Calculated properties

## scandium telluride (Sc$_2$Te$_3$) (P$\bar{3}$1c, #163)
r2SCAN+rVV10 results
computed direct band gap: 0.59 eV

## TaW$_2$Mo$_2$ intermetallic (P4/mmm, #123), without spin polarization
r²SCAN results
mean atomic volume: 16.1 Å^3/atom